* amorphous In-Ga-O with In:Ga = 2:1, H atom (neighbours Ga at 1.77 Å (which has 4 O), In at 1.88 Å (5 O); nearest O at 2.42 and 2.50 Å; H at 2.00 Å) at an O vacancy holding two H (charge 0; as two H on metals; the missing O was bonded to 1 In and 2 Ga; nearest metals Ga at 2.0 Å, Ga at 2.1 Å, In at 2.4 Å, In at 2.9 Å and Ga at 3.6 Å): LAK on r2SCAN geometries (remark: such values missed their lab check, which had only other elements; a learned potential made the glass) quadrupolar coupling C_Q(²H) 0.049 MHz, electric field gradient asymmetry parameter 0.55
* OOH* on Cl-precovered Ru(0001), 5.9 Cl nm⁻², 1.02 nm² cell: optB88-vdW//rev-vdW-DF2 (remark: the same calculation in rev-vdW-DF2 missed its lab check on clean surfaces; an adsorbed state may be short-lived; a bond is so stretched that an adsorbate may be little more than its pieces; includes a transfer of charge that depends on the cell, and is probably overstated) ΔE_ads relative to the clean surface (positive = weaker adsorption) 0.47 eV
* a (110) superlattice of perovskite SrZrO3 and BaZrO3, 1 and 1 cation planes in turn, stress-free, space group P42/nmc, pseudocubic axes a ≤ b: r2SCAN+rVV10 (remark: not checked against measurements) unit cell parameter a 4.151 Å, cell parameter along the b axis 4.151 Å, c-axis length 4.147 Å, unit-cell volume per formula unit (V/Z) 71.45 Å3, mean bridging-anion bond angle between neighbouring octahedra 162.5 deg
* boron phosphide (F-43m), Tl replacing B at the coherent twin interface with (111) twin plane, a rotation twin, charge 0: PBEsol on rescaled r2SCAN geometries (VASP) (remark: not checked against measurements) E_seg at the site nearest the fault plane, negative for binding -0.226 eV
* amorphous HfO2 on amorphous InGaZnO4, Hf atom (bonded to 8 O at 1.99 to 2.49 Å; 2.0 Å from the defect's centre; 5.3 Å into the amorphous HfO2 from the interface) at an O vacancy (charge +2; 3.7 Å into the amorphous HfO2 from the interface) in a stack: PBEsol ΔSCF on HSE06 geometries (remark: atoms' shifts narrowly missed their lab check; one small model of the interface; includes a wider rearrangement of the stack; the frozen core made Hf's shifts 21% too large in test molecules) Hf 4f core-level shift with respect to the mean binding energy in the interior of a-HfO2 without the defect 0.40 eV, initial-state component of the Hf 4f binding-energy shift, referenced to the average peak position inside the pristine a-HfO2 0.45 eV, core-hole relaxation contribution to the Hf 4f chemical shift vs. the defect-free a-HfO2 interior average -0.05 eV
* transition state of the gas-phase oxidative addition TaHCp2 + CH4 → TaH2(CH3)Cp2, singlet path: ωB97X-D3(BJ) magnitude of the imaginary vibrational frequency 946 cm⁻¹, net charge of the first reactant fragment from Hirshfeld population analysis 0.08 e
* GaN:Sr,Ge (16.7 and 16.7 cat%, respectively), layered hexagonal structure with the layers fixed flat, stress-free, one quasi-random Ga32Sr8Ge8N48 cell: r2SCAN+rVV10 average effective coordination number of Ga 3.5, d_mean(Ga), bond length 1.955 Å, average effective coordination number of Sr 4.6, d_mean(Sr), bond length 2.420 Å, average effective coordination number of Ge 4.0, d_mean(Ge), bond length 1.907 Å
* beta-silicon nitride, N vacancy defect paired with Ti substituting for Si (Vac(N)–Ti(Si)), on the N site with 3 Si neighbours at a mean 1.74 Å, net spin 1 μB at charge -2 and 2 μB at charge -3: HISS (remark: the spin is unsure; such values missed their lab check) emission linewidth at 0 K for hole capture by the -3 charge state 0.55 eV
* hexagonal La2O3 (P-3m1), Ge on La's site, charge -2, spin 1/2, about C1 symmetry, nucleus: O with 1 Ge at 1.98 Å and 5 La at 2.61 to 2.97 Å, 1.98 Å from the atom with the most spin: hybrid DFT (HSE06) (remark: this charge is never the stable one) local p-channel spin population (PAW-sphere projection) 0.029 electrons
* gallium arsenide, H interstitial defect paired with Sn substituting for Ga (H(i)–Sn(Ga)), charge +1, spin 1/2, about C3v symmetry, nucleus: Ga with 4 As at 2.45 to 2.47 Å, 6.91 Å from the atom with the most spin, mean of 3 alike: PBEsol on HSE06 geometries (remark: this charge is never the stable one; the isotropic part lacks core polarization) Fermi contact term for ⁶⁹Ga 12.9 MHz, ⁶⁹Ga anisotropic hyperfine parameter b (A∥ = a + 2b) 0.61 MHz
* rock salt Al0.75Sc0.25N with Zn on 4.17% of the cation sites and Hf on 4.17% of the cation sites, stress-free, one quasi-random Al32Sc12Hf2Zn2N48 cell: DFT (r2SCAN) (remark: not checked against measurements) a lattice parameter 4.214 Å
* first transition state (TS1) in the aqueous reaction of F⁻ with Si(OH)2F-OSi(OH)3 (SiO2 model cluster, Si-O scission), 6 further explicit waters, etchant at 1 mol/L, associative path; at this point: Si-F forms: B3LYP-D4/C-PCM distance between the central Si and the leaving O 1.630 Å, magnitude of the imaginary vibrational frequency 193 cm⁻¹, r(Si–F, forming) 2.308 Å, ∠(forming bond, bond to LG) 83 deg
* abstraction reaction SiH(CH3)3 + CF3 → SiH(CH2)(CH3)2 + CHF3 in the gas phase: PBE0-D3(BJ)//ωB97X-D3(BJ) enthalpy change of the reaction at 298 K -14.0 kJ/mol
* single-atom I adsorbate on the mixed Co+Si termination of CoSi2(110): detailed balance with unit sticking on RPBE//rev-vdW-DF2 (remark: the same calculation in rev-vdW-DF2 missed its lab check on binding energies) log10(k_des/s⁻¹) at 200 °C -7.5, log10(k_des/s⁻¹) at 300 °C -3.7, log10(k_des/s⁻¹) at 400 °C -1.1
* initially bare Al(110), then modified (added Cl: 1.1 per nm²), recoil ejection of AlCl from the surface, kick along the outward normal to the group fragment of 1 Al and 1 Cl as a whole, which has 7 Al-Al bonds to the surface and whose Al lies 2.15 Å below the highest atom, 0.90 nm² cell at 0 K: DFT (r2SCAN) (remark: this method missed its lab check on differences between elements' cohesive energies) frozen-atom removal energy (to take neutral fragment of 1 Al and 1 Cl far away with every atom frozen) 2.42 eV
* indium phosphide, Bi substituting for In (Bi(In)), in its lowest form at each charge: DD-r2SCAN principal value of the isotropic elastic dipole tensor, P, for q = +1 and EF = E_VBM (positive = expansive) 5.8 eV